Calculated properties

With HISS, we obtain for SrCa3Sc2Ag8Ge6 (space group Fmm2) (remark: doubtful: it includes the strain energy of another functional's geometry) an alloy formation enthalpy from the P-4m2 parent compounds Ca2ScAg4Ge3 and Sr2ScAg4Ge3 of 2.009 meV atom⁻¹.